Relaxed structures from a DFT study of the gas-phase oxidative addition PtCl2(CO)2 + HF → PtHCl2F(CO)2

They can include metastable forms and fragments. Learned potentials proposed many of the starting structures.

A free molecule (2 C, 2 Cl, 1 F, 1 H, 2 O and 1 Pt atoms, singlet), relaxed in ωB97X-D3(BJ):
9
pbc="F F F"
Pt 0.185 0.081 0.418
C -1.196 -1.224 0.316
O -2.01 -2 0.287
C 0.317 0.706 -1.724
O 0.491 1.112 -2.754
Cl -1.391 1.716 0.842
Cl 1.768 -1.568 0.075
F 1.589 1.385 0.622
H 0.248 -0.208 1.918

The reactants' complex (2 C, 2 Cl, 1 F, 1 H, 2 O and 1 Pt atoms, singlet), relaxed in ωB97X-D3(BJ):
9
pbc="F F F"
Pt -0.654 0.31 0.235
C -2.027 -0.483 -0.814
O -2.863 -0.957 -1.406
C 0.654 0.467 -1.161
O 1.414 0.595 -1.982
Cl 0.902 1.252 1.643
Cl -2.159 0.18 1.943
F 2.525 -1.011 0.471
H 2.208 -0.353 1.07
